Computed values

| formula | symmetry | case | theory | remark | result |
|---|---|---|---|---|---|
| MgZn4O5 | R3m | - | PBEsol | - | lattice constant a 3.228 Å; lattice constant c 39.39 Å; density 5.127 g/cm³; mean distance to the nearest neighbour 1.972 Å |
| MgMnF4 | Cmmm, #65 | - | PBEsol | - | shear modulus (Hill average) 36.32 GPa; Young's modulus (Hill average) 97.05 GPa; largest spin moment on one atom 4.566 μB; Poisson's ratio (Hill average) 0.336; longitudinal speed of sound in a polycrystal 6.398 km/s; transverse speed of sound in a polycrystal 3.180 km/s |
| ScGeSbTe4 | Cmme | -0.8% biaxial strain in the (001) plane | PBE | - | volume 30.4 Å³ per atom |
| Mn2PBr | R-3m, #166 | - | r²SCAN | not the ground state; doubtful: it includes the strain energy of another functional's geometry | formation energy -0.38 eV per atom |
| HfPtS4 | P2/m, #10 | - | optB86b-vdW | - | volume 20.3 Å³ per atom |
| Ba3In2O6 | I4/mmm, #139 | ε_[001] = +1.2%, uniaxial | PBE | - | energy relative to the unstrained cell 0.921 meV/atom; uniaxial stress, positive in tension 1.357 GPa |
| HfSe2 (hafnium diselenide) | P-3m1, #164 | with the lattice vectors of HfS2 | PBE+D3(BJ) | without LO-TO splitting | highest zone-center phonon frequency 239 cm⁻¹ |
| W2MoReS8 | Pmm2 | -0.75% biaxial strain in the (010) plane | PBE+D3(BJ) | - | density of states within about 0.4 eV of the Fermi level 0.228 states/eV per atom |